First-principles data

| formula | space group | system | method | remark | mean electron effective mass [m_e] |
|---|---|---|---|---|---|
| TiSn2S6 | C2/m | - | r²SCAN | - | 1.13 |
| ZrSSe | P3m1, #156 | - | PBE+D3(BJ) | - | 0.51 |
| Y₂ScInAlN₅ | Imm2, #44 | - | GGA-PBEsol | - | 0.32 |
| ordered Sc₀.₅Ga₀.₅N | P3m1, #156 | - | GGA-PBE | - | 0.21 |
| SnSi5C6 | Cm | - | SCAN | - | 0.30 |
| SbAsS₃ | Pmn2₁, #31 | - | GLLB-SC | - | 0.55 |
| Bi2NbVO8 | I-4m2 | - | WC | doubtful | 2.16 |
| 2H-MoTe₂ | - | nanosheet, 3 ML | r²SCAN | doubtful | 0.54 |